Calculated properties

DD-PBE0 on HSE06 geometries run on ZrHfO4 (Pc, #7), Mg_Hf–H_i, polar orthorhombic phase, Hf and Zr in alternate (001) planes, charge 0, spin 1/2, about C1 symmetry, nucleus: O with 2 Zr at 2.05 to 2.14 Å and 1 Hf at 2.15 Å, 2.78 Å from the atom with the most spin (remark: this charge is never the stable one) finished: isotropic ¹⁷O hyperfine coupling a = -5.13 MHz, axial ¹⁷O hyperfine coupling b (A∥ = a + 2b) = -4.38 MHz, quadrupole coupling eQVzz/h of ¹⁷O = 2.18 MHz, net spin on the atom (in its Voronoi cell) = 0.023 electrons
r²SCAN on HSE06 geometries run on α-Al2O3, F_O–Zr_Al, charge -1, spin 1/2, about C1 symmetry, nucleus: O with 3 Al at 1.81 to 1.98 Å and 1 Zr at 2.15 Å, 2.15 Å from the atom with the most spin (remark: in a test radical the isotropic part was over 25% off the all-electron value) finished: isotropic ¹⁷O hyperfine coupling a = -14.0 MHz, axial ¹⁷O hyperfine coupling b (A∥ = a + 2b) = -5.81 MHz
DFT-HSE06 run on α-quartz SiO2 (P3221, #154), Ge_Si–S_O, charge +1, spin 1/2, about C1 symmetry, nucleus: O with 2 Si at 1.58 to 1.63 Å, 3.0 Å from the atom with the most spin finished: isotropic ¹⁷O hyperfine coupling a = -2.50 MHz, axial ¹⁷O hyperfine coupling b (A∥ = a + 2b) = -5.63 MHz, quadrupole coupling eQVzz/h of ¹⁷O = -5.36 MHz, field-gradient asymmetry η = 0.33, net spin on the atom (in its Voronoi cell) = 0.031 electrons, net s spin on the atom (in its PAW sphere) = 0.001 electrons
DFT-HSE06 run on monoclinic HfO2 (P21/c, #14), Si_Hf–Cu_i, charge +2, spin 1/2, about C1 symmetry, nucleus: O with 1 Si at 1.80 Å, 1 Cu at 1.96 Å and 2 Hf at 2.26 to 2.31 Å, 1.96 Å from the atom with the most spin finished: isotropic ¹⁷O hyperfine coupling a = -41.9 MHz, axial ¹⁷O hyperfine coupling b (A∥ = a + 2b) = -15.2 MHz, quadrupole coupling eQVzz/h of ¹⁷O = 5.13 MHz, field-gradient asymmetry η = 0.29, net spin on the atom (in its Voronoi cell) = 0.081 electrons, net s spin on the atom (in its PAW sphere) = 0.005 electrons
r²SCAN on HSE06 geometries run on cubic Y2O3, Ge_Y–V_O, charge -2, spin 1/2, on the Y site with 6 O at a mean 2.28 Å, about C1 symmetry, nucleus: O with 1 Ge at 1.93 Å and 3 Y at 2.23 to 2.34 Å, 1.93 Å from the atom with the most spin (remark: in a test radical the isotropic part was over 25% off the all-electron value) finished: isotropic ¹⁷O hyperfine coupling a = -14.1 MHz, axial ¹⁷O hyperfine coupling b (A∥ = a + 2b) = -7.95 MHz
PBEsol on HSE06 geometries run on monoclinic ZrO2 (P21/c), N on O's site next to N on O's site, charge +1, spin 1/2, on the O site with 3 Zr at a mean 2.09 Å and the O site with 3 Zr at a mean 2.09 Å, about C1 symmetry, nucleus: O with 4 Zr at 2.16 to 2.28 Å, 5.09 Å from the atom with the most spin finished: isotropic ¹⁷O hyperfine coupling a = -6.36 MHz, axial ¹⁷O hyperfine coupling b (A∥ = a + 2b) = -1.43 MHz, quadrupole coupling eQVzz/h of ¹⁷O = -0.89 MHz, net spin on the atom (in its Voronoi cell) = 0.010 electrons
PBEsol on HSE06 geometries run on alpha-quartz GeO2 (P3121), Y on Ge's site next to Y on Ge's site, charge -1, spin 1/2, about C1 symmetry, nucleus: O with 2 Ge at 1.73 to 1.80 Å, 2.53 Å from the atom with the most spin (remark: this charge is never the stable one) finished: isotropic ¹⁷O hyperfine coupling a = 5.45 MHz, axial ¹⁷O hyperfine coupling b (A∥ = a + 2b) = -13.1 MHz, quadrupole coupling eQVzz/h of ¹⁷O = -6.93 MHz, net spin on the atom (in its Voronoi cell) = 0.076 electrons
r²SCAN on HSE06 geometries run on B1 MgO, Hf_Mg center, charge 0, spin 1, about C2h symmetry, nucleus: O with 6 Mg at 2.07 to 2.11 Å, 4.74 Å from the atom with the most spin, mean of 4 alike (remark: in a test radical the isotropic part was over 25% off the all-electron value) finished: isotropic ¹⁷O hyperfine coupling a = -6.01 MHz, axial ¹⁷O hyperfine coupling b (A∥ = a + 2b) = -0.14 MHz
DFT-HSE06 run on hafnon (HfSiO4), Si_Hf–V_O, charge +1, spin 1/2, about Cs symmetry, nucleus: O with 1 Si at 1.63 Å and 2 Hf at 2.20 to 2.23 Å, 1.63 Å from the atom with the most spin (remark: this charge is never the stable one) finished: isotropic ¹⁷O hyperfine coupling a = -67.4 MHz, axial ¹⁷O hyperfine coupling b (A∥ = a + 2b) = -14.6 MHz, quadrupole coupling eQVzz/h of ¹⁷O = 3.58 MHz, field-gradient asymmetry η = 0.83, net spin on the atom (in its Voronoi cell) = 0.092 electrons, net s spin on the atom (in its PAW sphere) = 0.008 electrons